Computed values

r2SCAN+rVV10 with HSE06 band edges predicts that Mg on Cu's site in Cu2CdSnTe4 (I-42m) has a (+/0) defect level above the top of the valence band of 0.69 eV and a (+/0) defect level below the bottom of the conduction band of 0.02 eV. hybrid DFT (HSE06) gives a selenium vacancy in Sb16Se21S3 (P-1, #2) (site 2i at 0.39 0.7 0.71) (remark: further charges may be stable) a (2+/0) defect level above the top of the valence band of 0.91 eV and a (2+/0) defect level below the bottom of the conduction band of 0.56 eV. hybrid DFT (HSE06) gives a magnesium-on-aluminum substitution in rhombohedral Al4C3 (site 6c at 0 0 0.29) a (0/−) defect level above the top of the valence band of 0.09 eV and a (0/−) defect level below the bottom of the conduction band of 2.07 eV. r2SCAN with HSE06 band edges gives the selenium self-interstitial in ZnBeSe2 (I-42d, #122) a (2+/+) defect level above the top of the valence band of 0.26 eV, a (2+/+) defect level below the bottom of the conduction band of 3.35 eV, a (+/0) defect level above the top of the valence band of 0.57 eV, a (+/0) defect level below the bottom of the conduction band of 3.04 eV, a (0/2−) defect level above the top of the valence band of 3.20 eV and a (0/2−) defect level below the bottom of the conduction band of 0.41 eV. r2SCAN with HSE06 band edges predicts that Sn on Bi's site in DyNiBi (F-43m) (remark: Its formation energy is below zero at every Fermi level, so either the crystal takes up this defect in bulk, or a competing phase that would limit it isn't listed; 4f levels left out) has a (0/−) defect level above the top of the valence band of 0.01 eV and a (0/−) defect level below the bottom of the conduction band of 0.30 eV. hybrid DFT (HSE06) gives F on Se's site in AgInSeS (Cc) a (+/0) defect level above the top of the valence band of 1.21 eV and a (+/0) defect level below the bottom of the conduction band of 0.01 eV. r2SCAN with HSE06 band edges gives an arsenic vacancy in Ti2RhIrAs2 (Pm, #6) (site 1b at 0.12 0.5 0.88) (remark: further charges may be stable) a (2−/3−) defect level above the top of the valence band of 1.28 eV and a (2−/3−) defect level below the bottom of the conduction band of 0.44 eV. hybrid DFT (HSE06) predicts that the hydrogen interstitial in BaLa2Sc2O7 (P42/mnm, #136) has a (+/−) defect level above the top of the valence band of 3.25 eV and a (+/−) defect level below the bottom of the conduction band of 2.08 eV. hybrid DFT (HSE06) predicts that the oxygen self-interstitial in alpha-Sr3(PO4)2 has a (2+/+) defect level above the top of the valence band of 0.42 eV, a (2+/+) defect level below the bottom of the conduction band of 7.02 eV, a (+/0) defect level above the top of the valence band of 1.20 eV, a (+/0) defect level below the bottom of the conduction band of 6.24 eV, a (0/2−) defect level above the top of the valence band of 3.42 eV and a (0/2−) defect level below the bottom of the conduction band of 4.01 eV. hybrid DFT (HSE06) predicts that an oxygen vacancy in BaSm2PtO5 (P4/mbm, #127) (site 2b at 0 0 0.5) (remark: further charges may be stable; 4f levels left out) has a (2+/0) defect level above the top of the valence band of 1.86 eV and a (2+/0) defect level below the bottom of the conduction band of 2.04 eV. r2SCAN with HSE06 band edges predicts that Tl vacancy in TlPt2Se3 (P-3m1) has a (0/−) defect level above the top of the valence band of 0.01 eV and a (0/−) defect level below the bottom of the conduction band of 0.98 eV. r2SCAN with HSE06 band edges gives a lanthanum vacancy in La4Bi2O9 (P1, #1) (site 1a at 0.05 0.68 0.36) (remark: further charges may be stable) a (0/−) defect level above the top of the valence band of 1.45 eV, a (0/−) defect level below the bottom of the conduction band of 2.16 eV, a (−/3−) defect level above the top of the valence band of 1.45 eV and a (−/3−) defect level below the bottom of the conduction band of 2.16 eV.